Computed values

Q: What does PBEsol ΔSCF on r²SCAN+rVV10 geometries give for a surface In atom (bonded to 3 O, and to F of the adsorbate; 0.7 Å below the adsorbate-free surface's top heavy atom) beside reacted NF3 (split into NO (with O from the slab, on O), F (on In and Zn) and 2 × F (on Ga)) on bare amorphous InGaZnO4 (coverage 0.86 per nm²) (remark: its lab check passed, but had no case like this; one small patch, and a learned potential made the glass; other products may be lower)?
A: The core-level In 3d5/2 binding-energy shift (relative to the substrate's own line) is 0.85 eV.